Computed values

Crystal & Symmetry & Case & Theory & Remark & Result & measured \\
\hline
4H-barium ruthenate & - & point defect Ca_Ba (site 1 of 2), substitution level 1/8 & PET-MAD-S 1.6 (machine-learned potential) & - & ΔE_sub 0.8 eV & - \\
HfZr2TiTe8 & P2/m & two-dimensional structure, 1 layer thick & r2SCAN+D3(BJ) & doubtful & electronic density of states near the Fermi level (within about 0.2 eV) 0.230 states/eV per atom & - \\
Zr6C2N & - & (101) film, about 10 Å thick ({301} on the underlying tetragonal axes) & HSE12s & - & calculated band gap Eg 0.0 eV & - \\
Sr2Nb2O7 & C2/m & (110) surface, 11.2 Å film & rMS-RPBEl & - & calculated band gap Eg 4.4 eV & bulk Sr2Nb2O7 (layered perovskite, Cmc21): band gap 4.0 eV \\